First-principles data

r2SCAN run on trigonal As2Au2CaSr (P-3m1, no. 164), Mössbauer signal from 197Au nuclei finished: nuclear quadrupole splitting of Au = 4.62 mm/s, Vzz(Au) = 43.5 ×10²¹ V/m², (Vxx − Vyy)/Vzz at the Au site = 0.00
r2SCAN run on rhombohedral AuCu2In4 (R-3m, no. 166), Mössbauer signal from 197Au nuclei finished: nuclear quadrupole splitting of Au = -2.49 mm/s, Vzz(Au) = -23.5 ×10²¹ V/m², (Vxx − Vyy)/Vzz at the Au site = 0.01
r2SCAN run on orthorhombic AuC2Ti4 (Cmcm, no. 63), Mössbauer signal from 197Au nuclei finished: nuclear quadrupole splitting of Au = 2.88 mm/s, Vzz(Au) = 25.7 ×10²¹ V/m², (Vxx − Vyy)/Vzz at the Au site = 0.57
r2SCAN run on Sc3RhIr2Sn3 (P-62m), 193Ir Mössbauer spectrum finished: nuclear quadrupole splitting of Ir = 5.99 mm/s, Vzz(Ir) = 38.8 ×10²¹ V/m², (Vxx − Vyy)/Vzz at the Ir site = 0.00